Computed values

When the band of the antisymmetric C-H stretch of CH3 bonded to N (the 3rd highest in wavenumber of 3 such; 3 modes per cell) at the reacting site after the step Hf(NMe2)4 → Hf(NMe2)3* + NMe2* on uncovered (111) face of iridium (1.0 nm² surface cell) is calculated with rev-vdW-DF2 (remark: not checked against measurements; the product may have lower forms), the IIR per cell (E ⊥ surface) is 17 km/mol.
We ran PBEsol on the band of the Si-O stretch of OH bonded to Si (3 modes per cell) at the reacting site after the step O-H* + Hf(NMe2)4 → O-Hf(NMe2)3* + HNMe2 on β-Si3N4(0001) with 6.0 OH and 6.0 NH per nm² (1.5 nm² cell) (remark: not checked against measurements; the product may have lower forms) and found that its IIR per cell (E ⊥ surface) is 27 km/mol.
We ran PBEsol on the band of the Si-Cl stretch of Cl bonded to Si (one mode per cell) at the reacting site after the step SiH3Cl(g) → SiH2Cl* + H* (at the two atoms of one dimer (bare Si and bare Ge)) on clean (2 × 1) Si(001) surface (2.4 nm² surface cell) (remark: not checked against measurements; the product may have lower forms) and found that its IIR per cell (E ⊥ surface) is 5.0 km/mol.
We ran rev-vdW-DF2 on the band of the antisymmetric deformation of CH3 bonded to Si (6 modes per cell) at the reacting site before the step O-SiMe3* + SiH2(NEt2)2 → O-SiH2(NEt2)* + SiMe3(NEt2) (earlier: SiMe3(NMe2) binds at O-H and loses NMe2 as HNMe2) on Q³ α-cristobalite SiO2(101) surface (4.9 SiOH nm⁻²) (1.6 nm² surface cell) (remark: not checked against measurements) and found that its IIR per cell (E ⊥ surface) is 8.1 km/mol.